(2×1)-reconstructed Si(100) carrying one F on every dimer atom, etch step F(g) → F (on the site's own Si), with the surface's Ge-Si (the named bond) parted (the first reaction of F• near the Si-Ge back bond of (*Ge)2(*SiF)SiF; Ge in place of two of the site's Si neighbours), 1.18 nm² cell; HSE06-D3(BJ)//r²SCAN+rVV10 with a ωB97M-V cluster correction (remark: r2SCAN+rVV10 missed its lab check on barriers; a barrierless path may exist; a lower path may exist; another bond may react more easily; its electronic state is in doubt; semilocal DFT tends to lower or remove radicals' barriers; the etchant has already bound at the start; the path was followed in a higher electronic state; the saddle covers only part of the step; the saddle may be that of another motion); reverse barrier 1.65 eV
ordinary O atom close to the interface between GeO2 and the underlying Ge(001), 0.6 Å into the amorphous GeO2 from interface 1, total charge +1, reaction: H in a bond of the channel → H on the interface's O; HISS (remark: one path at one site in one model; an end point may not be fully relaxed; more than one step, with one saddle converged; not checked against measurements); reverse barrier 2.33 eV
a Si dangling bond (backed by two Si and one O) near the interface of Al-doped HfO2/SiO2 on Si(001), 0.4 Å into the Si from interface 4, the lower (001) face of Si against SiO2, total charge 0, reaction: Si• + H2 → Si-H + H; RPBE (remark: one path at one site in one model; the released atom ends up bonded, not free; an end point may not be fully relaxed; more than one step, with one saddle converged; the same calculation in HSE06 missed its lab check); reverse barrier 0.93 eV
an N vacancy near the interface of Al2SiO5 on GaN(0001), 6.2 Å into the GaN from interface 2, the N face, (000-1), of GaN against Al2SiO5, total charge +2, reaction: H in the N vacancy → the vacancy + H on a nearby anion; r²SCAN (remark: one path at one site in one model; the products have a lower arrangement; not checked against measurements); reverse barrier 0.81 eV; reaction energy, ΔE 1.44 eV
OH-covered a-Ta2O5 with 4.7 OH nm⁻², reaction O-Hf(NMe2)3* + H2O → O-Hf(NMe2)2(OH)* + HNMe2 (co-reactant's ligand exchange; following O-H* + Hf(NMe2)4 → O-Hf(NMe2)3* + HNMe2; the grafted Hf is bonded to one O and one OH of the surface), 1.27 nm² cell; RPBE//r²SCAN+rVV10 (remark: r2SCAN+rVV10 missed its lab check on barriers; a barrierless path may exist; a lower path may exist; one patch of a glass that a learned potential made; other bonds change too; the starting surface has a lower form); reverse barrier from the adsorbed products 1.08 eV; overall reaction barrier, maximum energy rise from any state to a subsequent state, including product desorption 0.05 eV
Si(001)-(2×1):H with a single C atom directly beneath the reaction site, reaction BH3(g) + H* → BH2* + H2(g) (exchange with a surface group; the two bonds swap partners) at a surface Si atom, 2.36 nm² cell; rev-vdW-DF2//r²SCAN+rVV10 (remark: not checked against measurements; a barrierless path may exist; a higher saddle may lie on the way; the saddle covers only a later part of the step; the saddle covers only part of the step; the saddle may be that of another motion); reverse barrier from the adsorbed products 0.16 eV
As dangling bond (backed by one Al, one Ga and one In) near the interface of Al2O3 on As-terminated In0.5Ga0.5As(001), 1.1 Å into the In0.5Ga0.5As from interface 1, the upper As-terminated (001) face of In0.5Ga0.5As against Al2O3, total charge 0, reaction: As-H + H2O → As-OH + H2; RPBE (remark: one path at one site in one model; an end point may not be fully relaxed; may include a change elsewhere in the stack; more than one step, with one saddle converged; the path dips below its end; not checked against measurements); reverse barrier 0.49 eV
H-terminated Ge(001)-(2×1), reaction Ge2H6(g) + H* → GeH3* + GeH4(g) (exchange with a surface group; the molecule's Ge atom gives one of its own H atoms to the leaving group, and takes the surface's) at a surface Sn atom next to Ge, 2.56 nm² cell; ωB97M-V//r²SCAN+rVV10 with a CCSD(T) cluster correction (remark: not checked against measurements; a lower path may exist; the path's product lies well above the lowest); reverse barrier from the adsorbed products 0.73 eV